1. ruthenium (0001) bearing a complete H adlayer in the fcc positions, surface Ru atom (bonded to 2 H and 9 Ru; 0.1 Å below the adsorbate-free surface's top heavy atom) beside reacted NH (turned into NH2 (with H from the slab, on Ru)), areal coverage of 0.99 per square nanometer: PBEsol ΔSCF on r²SCAN+rVV10 geometries (remark: other products may be lower) Ru 3d5/2 core-level binding energy relative to E_F (calibrated against one experimental peak) 279.72 eV, ΔE_B(Ru 3d5/2) relative to the substrate line -0.27 eV